Calculated properties

| Crystal | Theory | Length of the Bi-C bond to the dissociating ligand before dissociation [Å] | Σ(Wiberg-Mayer bond orders) to the leaving ligand | Reciprocal of the compliance constant of the bond that breaks [N/m] | Bader charge of the leaving ligand in the reactant [e] | Unrelaxed electronic dissociation energy [kJ mol⁻¹] |
|---|---|---|---|---|---|---|
| gas-phase reaction BiMe → Bi + Me | PBE0-D3(BJ) | 2.258 | 0.99 | 176 | -0.30 | 223 |
| gas-phase reaction Bi(CF3)Cl2 → BiCl2 + CF3 | PBE0-D3(BJ) | 2.325 | 0.78 | 160 | -0.38 | 207 |